Simulation summary

With HSE with spin-orbit coupling, exact exchange interpolated by composition, we obtain for the Ga2In2As3P system a lower of the Γ–X and Γ–L valley separations of 0.475 eV.
Calculations on gadolinium diiodide in P2/c, monoclinic with r2SCAN+rVV10 yield an E_form of -1.44 eV/atom.